Simulation summary

a dangling bond on a Ga atom back-bonded to two As and one O, near the interface between Al2O3 and In0.5Ga0.5As(001) terminated by cations (0.5 Å into the In0.5Ga0.5As from interface 2, the lower cation-terminated (001) face of In0.5Ga0.5As against Al2O3, total charge 0, reaction: Ga• + H2O → Ga-OH + H) was studied in r2SCAN+rVV10 (remark: one path at one site in one model; the released atom ends up bonded, not free; the products have a lower arrangement; not checked against measurements), where its EFS relative to neutral DB + H2O(g) equals -0.09 eV.
a germanium dangling bond with two Si back-bonds and one Ge back-bond near the SiO2/Si0.5Ge0.5(001) interface, Si0.5Ge0.5 relaxed (0.9 Å into the Si0.5Ge0.5 from interface 1, total charge 0, reaction: Ge• + H2O → Ge-OH + H) was studied in RPBE (remark: one path at one site in one model; the released atom ends up bonded, not free; the products have a lower arrangement; not checked against measurements), where its EFS relative to neutral DB + H2O(g) equals 0.92 eV.
a Ga dangling bond with two As and one O back-bond near the Al2O3/Ga-terminated GaAs(001) interface (0.5 Å into the GaAs from interface 2, the lower cation-terminated (001) face of GaAs against Al2O3, total charge 0, reaction: Ga• + H2O → Ga-OH + H) was studied in LC-ωPBE (remark: one path at one site in one model; the released atom ends up bonded, not free; the products have a lower arrangement; not checked against measurements), where its EFS relative to neutral DB + H2O(g) equals -0.32 eV.
Within DFT-HSE06, an In DB (neighbors: 2 P, 1 O) near the Al2O3/InP(001) interface (In-terminated InP) (0.4 Å into the InP from interface 2, the lower cation-terminated (001) face of InP against Al2O3, total charge 0, reaction: In• + H2O → In-OH + H) (remark: one path at one site in one model; the released atom ends up bonded, not free; the products have a lower arrangement; not checked against measurements) is found to have an EFS relative to neutral DB + H2O(g) of 0.70 eV.
an unsaturated bond on a Ga atom bonded to three N atoms, close to the interface of SiO2 on the polar faces of Al0.25Ga0.75N (0.6 Å into the Al0.25Ga0.75N from interface 1, the metal face, (0001), of Al0.25Ga0.75N against SiO2, total charge 0, reaction: Ga• + H2O → Ga-OH + H) was studied in RPBE (remark: one path at one site in one model; the released atom ends up bonded, not free; may include a change elsewhere in the stack; the products have a lower arrangement; not checked against measurements), where its EFS relative to neutral DB + H2O(g) equals 0.91 eV.